SevenNet-0+D3(BJ) (machine-learned potential) run on LaLuO2Bi2S4 (space group Imma) finished: volume per atom = 22 Å^3/atom
PBEsol+DMFT run on Mo3VS6Se2 (space group P3m1) finished: largest long-lived d-shell local moment in the paramagnetic state = 0.556 Bohr magnetons, maximum equal-time d-shell moment = 1.842 Bohr magnetons
AM05 run on TaNb2Mn3 (space group P4/mmm), neutral Nb-on-Ta antisite, 24-atom cell, from the pure elements (remark: doubtful: it includes the strain energy of another functional's geometry) finished: formation energy E_f = 0.3 eV
GGA-PBEsol run on lutetium orthovanadate (LuVO4) (space group C2/c), Pd atom occupying a Lu lattice site, 1-in-4 replacement finished: net μ_spin per cell = 1 Bohr magnetons, largest single-site spin moment (m_max) = 0.490 Bohr magnetons